Calculated properties

1. Si vacancy near the interface of nitrided SiO2 on 4H-SiC(11-20), 4H-SiC side, 2.2 Å from interface no. 1: HISS (remark: one site in one model; the defect moves or rebonds away from this site; includes a wider rearrangement of the stack; the same calculation in HSE06 missed its lab check) Et − Ev (+2/+1), 4H-SiC 1.32 eV, Et − Ev (+1/0), 4H-SiC 1.91 eV, Et − Ev (0/-2), 4H-SiC 2.66 eV